Computed values

| compound | system | theory | remark | energy of the initial state relative to the neutral dangling bond alone and NH3 in the gas [eV] | energy of the transition state relative to the neutral dangling bond alone and NH3 in the gas [eV] |
|---|---|---|---|---|---|
| SiO$_{2}$ layer on Si$_{0.75}$Ge$_{0.25}$(001) strained to match silicon in-plane | Si dangling bond (backed by two Si and one Ge, a model of the Pb1 centre) near the interface, 1.0 Å into the Si0.75Ge0.25 from interface 1, total charge 0, reaction: Si• + NH3 → Si-NH2 + H | r²SCAN+rVV10 | one path at one site in one model; the bonds that change differ from those named; the released atom ends up bonded, not free; not checked against measurements | -0.27 | 1.42 |